First-principles data

wurtzite InN in P6₃mc, biaxial ε∥ = -1.5%, (10-10) plane by GGA-PBE → lowest Γ-point phonon frequency excluding acoustic modes (imaginary reported as negative) 82.73 1/cm
CaCd2Sb2 in P-3m1 by PBEsol+D3(BJ) → lowest Γ-point phonon frequency excluding acoustic modes (imaginary reported as negative) 49.70 1/cm
trigonal ordered Ge₀.₇₅Si₀.₂₅ in P3m1 by GFN1-xTB (tight binding) → lowest Γ-point phonon frequency excluding acoustic modes (imaginary reported as negative) 54.46 1/cm
rock-salt ZnO in Fm-3m, biaxial ε∥ = -0.5%, (001) plane by DFT-LDA → lowest Γ-point phonon frequency excluding acoustic modes (imaginary reported as negative) 221.5 1/cm